Formula & Case & Method & Remark & Result \\
\hline
gaseous CF3CF2CHF2 & name: 1,1,1,2,2,3,3-heptafluoropropane & ωB97M-V//ωB97X-D3(BJ) & - & adiabatic ionization energy 11.73 eV \\
dissociative attachment process e + HfCl(NH2) → Cl⁻ + Hf(NH2) in the gas phase & - & CCSD(T)//ωB97X-D3(BJ) & not checked against measurements; the spin-orbit correction may lower a closed shell slightly too much & thermochemical threshold energy at 0 K 1.71 eV \\
reaction Ru(EtCp)2(g) + 28 O3(g) → Ru(s) + 14 CO2(g) + 9 H2(g) + 28 O2(g) & - & rev-vdW-DF2 & this method missed its lab check, putting depositions too far uphill & electronic reaction energy -91.02 eV; reaction free energy with each gas at 1 bar (200 °C) -106.45 eV; reaction free energy with each gas at 1 bar (300 °C) -109.43 eV; reaction free energy with each gas at 1 bar (400 °C) -112.38 eV \\
Ir(111)-(2×2)-O (θ = 1/4, fcc sites) & Mo atom (bonded to 5 C and O, and to O of the surface) of intact adsorbed Mo(CO)6, adsorbate coverage of 0.98 per nm² & PBEsol ΔSCF on r2SCAN+rVV10 geometries & not checked against measurements; partly dissociated, with a bond stretched by over 18%; at best metastable, as a reacted form is lower; a bond of the surface opens; less sure for a transition metal in a compound & core-level Mo 3d5/2 binding-energy shift (relative to Mo bonded to 6 C in gaseous hexacarbonylmolybdenum, after adding the adsorbate-free surface's work function) -1.00 eV \\
β-Si3N4 & Al_i & G0W0@r2SCAN + r2SCAN relaxation energies & a lower state may be missing; an unsure finite-size correction; a charge may not be stable; the host's gap may be too narrow; not converged with the cell's size; not checked against measurements & transition level above valence band (+3/+2) 1.81 eV \\
transition state of the first step of aqueous silicon–nitrogen bond cleavage by H2PO4⁻ in the silicon nitride model compound Si(OH)3–NH2 & 3 further explicit waters, etchant at 1 mol/L, associative path; at this point: Si-O forms & ωB97M-V/SMD//B3LYP-D4 & - & Si-N Wiberg bond order (bond to the leaving group) 0.50; intrinsic atomic orbital charge on the central Si 1.89 e; intrinsic atomic orbital charge on the leaving N -0.78 e; Si-O Wiberg bond order (forming bond) 0.13 \\
Ca-substituted Pbca Hf0.5Zr0.5O2 (antipolar orthorhombic), Ca/(all cations) = 3.12%, compensating O vacancy site fraction = 1.56% & Zr16Hf15CaO63 SQS supercell, one configuration, matched to the polar phase's (111) plane at +1% biaxial strain, own lowest-energy orientation & HSE06 on r2SCAN+rVV10 geometries & not checked against measurements & highest filled level relative to the polar Pca21 film's (aligned at the anions) -0.09 eV; lowest empty level relative to the polar Pca21 film's (aligned at the anions) 0.23 eV \\
amorphous InGaZnO4 surface bearing 6.9 OH groups per nm² & reaction O-AlMe2* + H2O → O-AlMe(OH)* + CH4 (co-reactant's ligand exchange; following O-H* + AlMe3 → O-AlMe2* + CH4; the grafted Al is bonded to one O and one OH of the surface), periodic surface cell, 1.16 nm² & transition-state theory on r2SCAN+rVV10 & this method missed its lab check on barriers; one patch of a glass that a learned potential made; other bonds change too; the barrier may be largely the molecule's release from another site & log10 of the rate constant of crossing the barrier in s⁻¹ (from the adsorbed state, 400 °C) 7.0 \\